Calculated properties

With DD-r2SCAN, we obtain for the point defect Ag_Ga in beta-gallium(III) oxide (on the Ga site with 6 O neighbours at a mean 2.00 Å, net spin 1 μB at charge +1 and 2 μB at charge 0) (remark: the host also self-traps holes; such barriers missed their lab check, and real ones can be far lower) a Marcus hole-capture barrier, q = 0 of 0.05 eV.

Calculations on H_i–Fe_i in diamond cubic silicon (net spin 3 μB at charge +2 and 2 μB at charge +1, in a metastable form at charge +2) with r²SCAN (remark: one charge would lose its carrier to a band; from an extrapolated curve; such barriers missed their lab check, and real ones can be far lower) yield a Marcus hole-capture barrier, q = +1 of 0.56 eV.

Calculations on interstitial Si in beta-Si3N4 in P63/m (net spin 0 μB at charge -2 and 1 μB at charge -3) with DD-r2SCAN (remark: a lower electronic state was found; such barriers missed their lab check, and real ones can be far lower) yield a Marcus barrier height for electron trapping at the defect with charge -2 of 0.01 eV and a Marcus hole-capture barrier, q = -3 of 2.13 eV.

With HSE, we obtain for the point defect Rh_Hf in monoclinic hafnia (net spin 1 μB at charge -2 and 0 μB at charge -3, in a metastable form at charge -3) (remark: a lower electronic state was found; one vibration describes it poorly; the host also self-traps holes; such barriers missed their lab check, and real ones can be far lower) a Marcus hole-capture barrier, q = -3 of 1.06 eV.

With DD-r2SCAN, we obtain for V_Si–V_O in alpha-quartz silicon dioxide (net spin 1 μB at charge +1 and 0 μB at charge 0) (remark: one charge is never the lowest (negative U); such barriers missed their lab check, and real ones can be far lower) a Marcus hole-capture barrier, q = 0 of 0.05 eV.

With HISS, we obtain for V_Ga–Mn_Ga in hexagonal gallium(III) nitride (net spin 4 μB at charge +1 and 5 μB at charge 0) (remark: a lower electronic state was found; the spin is unsure; such barriers missed their lab check, and real ones can be far lower) a Marcus barrier height for electron trapping at the defect with charge +1 of 1.92 eV and a Marcus hole-capture barrier, q = 0 of 0.00 eV.

Calculations on the point defect Rh_i in 4H-silicon carbide in No. 186 (net spin 1 μB at charge 0 and 0 μB at charge -1) with r²SCAN (remark: the carrier changes its orbital on the way; such barriers missed their lab check, and real ones can be far lower) yield a Marcus hole-capture barrier, q = -1 of 0.21 eV.

Calculations on the point defect Se_O in InGaZnO4 (IGZO) in No. 10 (with its cations ordered, on the O site with 2 Ga + 2 Zn neighbours at a mean 2.03 Å, net spin 1 μB at charge +3 and 0 μB at charge +2, in a metastable form at charge +3) with DD-r2SCAN (remark: one charge is never the lowest (negative U); the carrier changes its orbital on the way; such barriers missed their lab check, and real ones can be far lower) yield a Marcus barrier height for electron trapping at the defect with charge +3 of 1.40 eV, a ΔEb for hole capture, q = +2 (classical, from potential energy curves along the configuration coordinate) of 0.10 eV and a Marcus hole-capture barrier, q = +2 of 0.11 eV.

Calculations on H_i–V_Ge in diamond-cubic germanium (net spin 1 μB at charge 0 and 0 μB at charge -1) with HSE (remark: the spin is unsure; other motions may carry the capture; such barriers missed their lab check, and real ones can be far lower) yield a Marcus barrier height for electron trapping at the defect with charge 0 of 0.53 eV.

Calculations on the point defect Cr_In in bixbyite indium(III) oxide (on the In site with 6 O neighbours at a mean 2.19 Å, net spin 1 μB at charge +2 and 2 μB at charge +1) with r²SCAN (remark: the host also self-traps holes; from an extrapolated curve; such barriers missed their lab check, and real ones can be far lower) yield a Marcus hole-capture barrier, q = +1 of 0.09 eV.